Calculated properties

Ga3 In1 Se3 Te1 [P1], neutral gallium monovacancy (site 5 of 6), 32-atom supercell, referenced to the pure elements; optB88-vdW (remark: doubtful: it includes the strain energy of another functional's geometry); formation energy: 2.2 eV
Al1 As7 In7 P1 [Pmm2], neutral arsenic monovacancy (site 2 of 7), 32-atom supercell, referenced to the pure elements; HSE06 (remark: doubtful: it includes the strain energy of another functional's geometry); formation energy: 2.6 eV
Hg2 Se2 Te3 Zn3 [Cm], neutral antisite mercury on the zinc sublattice (site 3 of 3), 30-atom supercell, referenced to the pure elements; r2SCAN; formation energy: 1.0 eV
In5Al [Fmmm], neutral Al-on-In antisite (10-fold site), 24-atom cell, In-rich; LDA (remark: doubtful: it includes the strain energy of another functional's geometry); formation energy: -0.2 eV
Cu1 Rh1 Zn6 [Pmm2], neutral copper monovacancy, 32-atom supercell, referenced to the pure elements; r2SCAN+SOC (remark: doubtful: it includes the strain energy of another functional's geometry); formation energy: 0.6 eV
Ge5 S2 Se2 Te1 [Cm], neutral germanium monovacancy (next to 4 S, 1 Se and 1 Te), 30-atom supercell, referenced to the pure elements; HSE06 (remark: doubtful: it includes the strain energy of another functional's geometry); formation energy: 0.1 eV
Rb2AgCrCl6 [Fm-3m], neutral Rb-on-Ag antisite, 40-atom cell, from the pure elements; PBEsol; formation energy: -2.2 eV
Ti6VSb2 [P-62m], neutral V-on-Sb antisite, 27-atom cell, from the pure elements; r2SCAN; formation energy: 2.6 eV